{"formula": "MgCdZnS2O", "sg": "Cmc21", "xc": "PBE+D3", "remark": "doubtful: it includes the strain energy of another functional's geometry", "energy of mixing from MgCdZnO3 and MgCdZnS3 in the Cmc21 structure [meV/atom]": 3.451}